Calculated properties

PBEsol predicts that cobalt substituting for chromium (site 2 of 3) in rhombohedral Cr2Se3 (12.5% Co doping) has an electronic density of states near the Fermi level (within about 0.4 eV) of 0.483 states/eV per atom, a near-EF spin polarization of 53.28 %, a net spin magnetisation per cell of 20.95 μ_B and a largest atomic spin magnetic moment of 2.915 μ_B.

PBEsol+SOC gives SrRh2O6 (P-31m) an electronic density of states near the Fermi level (within about 0.4 eV) of 0.771 states/eV per atom, a largest atomic spin magnetic moment of 0.506 μ_B and a magnitude of the largest atomic orbital magnetic moment of 0.011 μ_B.